Simulation summary

Task: estimate the DFT (PBE) result for PbSiCSn (Pmm2, orthorhombic) (remark: doubtful).
Answer: density of electronic states g(E) within roughly 0.2 eV on either side of the Fermi level 0.284 states/eV per atom and Fermi-surface average of vF 7.298 10⁵ m/s